First-principles data

crystal, case, theory, remark, total spin population on the Mo atoms [electrons], total spin population on the O atoms [electrons], total spin population on the Sr atoms [electrons], total spin population on the Ti atoms [electrons]
antiferrodistortive strontium titanate, "Mo substituting for Ti (MoTi), charge -1, spin 3/2, about C4h symmetry", HSE, some of the distortion may be the host's own, 1.87, 0.37, 0.04, 0.73